DFT results

At the a mean-field microkinetic model on r2SCAN+rVV10//rev-vdW-DF2 (worse than guessing on published processes) level, Rh thermal ALD on Rh(111) with Rh(acac)3 as precursor, HI as first co-reactant and H₂ as second co-reactant (doses: 10 Pa for 2 s then 100 Pa for 10 s then 100 Pa for 10 s, with 5 s purges, acac: acetylacetonate) (remark: this model missed its lab check; the model has no sink for the precursor's carbon, so any that stays limits growth; no sign that the precursor is stable; the slab's lower magnetic state isn't used) shows a maximum deposition temperature within the ALD window, scanned from 50 to 400 °C of 400 °C.

According to a mean-field microkinetic model on optB88-vdW//rev-vdW-DF2 (worse than guessing on published processes), thermal ALD of Ru on Ru(0001) from Ru(chd)(CO)3, then O2, then H2 (doses: 10 Pa for 2 s then 100 Pa for 10 s then 100 Pa for 10 s, with 5 s purges, chd: 1,3-cyclohexadiene) (remark: this model missed its lab check; the model has no sink for the precursor's carbon, so any that stays limits growth; no sign that the precursor is stable) has a maximum deposition temperature within the ALD window, scanned from 50 to 400 °C of 75 °C.